Computed values

compound; functional; reaction enthalpy at 298 K [eV]
the reaction Mo((CH3)3CN)2Cl2(g) + 1/5 H2O(g) → Mo(s) + 2 CH3C(CH3)NH(g) + 3/5 CH3CCH(g) + 1/5 CO(g) + 2 HCl(g); CCSD(T) with measured sublimation enthalpies; 3.19